DFT results

With HISS, we obtain for P on O's site in InGaZnO4 (P2/m) (with its cations ordered, on the O site with 2 Ga + 2 Zn neighbours at a mean 2.03 Å, net spin 1 μB at charge 0 and 0 μB at charge -1, in a metastable form at charge -1) (remark: one charge is never the lowest (negative U)) a mass-weighted displacement ΔQ between charge states 0 and -1 of 5.00 amu^½ Å and a ΔR_max between charge states 0 and -1 of 0.38 Å.